Calculated properties

[a mean-field microkinetic model on r2SCAN+rVV10//rev-vdW-DF2 (worse than guessing on published processes)] thermal ALD of Ir on Ir(100) using Ir(C₂H₄)₂(acac) and O₂, doses: 10 Pa for 2 s then 100 Pa for 10 s, with 5 s purges, acac: acetylacetonate (remark: this model missed its lab check; the precursor already loosens a ligand as it lands; the model has no sink for the precursor's carbon, so any that stays limits growth; self-limited growth): net areal density of Ir atoms added per cycle at 100 °C = 1.6 atoms/nm², net areal density of Ir atoms added per cycle at 200 °C = 1.7 atoms/nm², net areal density of Ir atoms added per cycle at 300 °C = 1.6 atoms/nm², net areal density of Ir atoms added per cycle at 400 °C = 1.6 atoms/nm²